Calculated properties

According to PBEsol ΔSCF on r2SCAN+rVV10 geometries, a surface Ga atom (bonded to 5 O; 1.8 Å below the adsorbate-free surface's top heavy atom) beside reacted WF6 (split into F5W (on Ga and O) and F (on Ga)) on bare β-Ga2O3 (010) surface (0.73 nm⁻² coverage) (remark: its lab check passed, but had no case like this; the surface is metastable, as it has a lower form; its calibration, in a metal, may not carry over; other products may be lower) has a core-level Ga 2p3/2 binding energy (from the vacuum level of the adsorbate-free surface, calibrated to one measured line) of 1123.26 eV.